Computed values

With PBEsol, we obtain for the (001) surface of Co (space group Fd-3m) (5.9 Å film) an avg. NN distance r$_{NN}$ of 2.272 angstrom, a film thickness t from the outermost nuclear positions of 4.755 angstrom and a minimum distance between any two atoms of 2.146 angstrom.
Calculations on an atomically thin sheet of gold(I) bromide with HSE06 yield an E$_{vac}$ − E$_{VBM}$ of 5.93 eV.
Calculations on a (10$\bar{1}$1) slab of ilmenite potassium metaantimonate (13.6 Å thick film) with PBEsol+D3 yield an E$_{vac}$ − E$_{VBM}$ of 4.42 eV.
Calculations on Cu2Ag2SO (space group Cmm2) with r2SCAN yield a formation enthalpy of -0.25 eV atom⁻¹.
With PBEsol, we obtain for a (11$\bar{2}$0) slab of AlO$_{4}$ScZn (space group R3m, #160) (4.8 Å thick film) an E$_{vac}$ − E$_{CBM}$ of 2.88 eV.
With SCAN, we obtain for the point defect N$_\text{i}^{0}$ in hexagonal niobium diboride (Nb-rich limit, 24-atom supercell) (remark: doubtful: it includes the strain energy of another functional's geometry) a ΔE$_{f}$ of 4.52 eV.
Calculations on ordered InP$_{0.5}$As$_{0.5}$ (space group I$\bar{4}$2d, #122) with MACE-MPA-0 (machine-learned potential) yield a volume per atom of 28.0 Å^3/atom.
With PBE, we obtain for the (010) Cd3SSeTe surface (space group Imm2, orthorhombic) (4.4 Å thick) an E$_{vac}$ − E$_{CBM}$ of 3.77 eV.
With PBE, we obtain for AuCl$_{2}$CsI (space group Fmmm, #69) (remark: doubtful: the cell and its end members may not have kept one structure) a mixing enthalpy with respect to I4/mmm CsAuCl$_{3}$ and I4/mmm CsAuI$_{3}$ of -1.387 meV per atom.
With r2SCAN+D3(BJ), we obtain for HfMoS$_{4}$Se$_{4}$W$_{2}$ (space group Pm, #6) a theoretical density of 7.533 g/cm3, an avg. NN distance r$_{NN}$ of 2.463 angstrom, a unit-cell parameter a of 6.559 angstrom, a unit cell dimension b of 3.314 angstrom, a length of lattice vector c of 11.44 angstrom and a lattice parameter β (conventional cell) of 105.7 °.
With LDA, we obtain for ZrPtSi2 (space group Pmma) a density of electronic states g(E) within roughly 0.4 eV on either side of the Fermi level of 0.520 states/eV per atom.
With PBE, we obtain for a (11$\bar{2}$0) slab of PbSSnTe (space group R3m, #160) (6.6 Å thick film) an E$_{vac}$ − E$_{VBM}$ of 4.44 eV.